Computed values

According to r2SCAN with a full core hole, an O atom (neighbours Ga at 1.85 Å (which has 4 O), Zn at 1.96 Å (4 O), Zn at 2.03 Å (4 O), In at 2.35 Å (6 O)) in a-InGaZnO4 (defect-free, quenched sample 3, 1 eV broadening, energy scale calibrated to ZnO's measured peak) (remark: not checked against measurements; a learned potential made the glass) has a peak cross-section of the O K-edge absorption (1st of 3 peaks) of 1.05 Mb, a peak cross-section of the O K-edge absorption (2nd of 3 peaks) of 1.16 Mb and a peak cross-section of the O K-edge absorption (3rd of 3 peaks) of 0.33 Mb.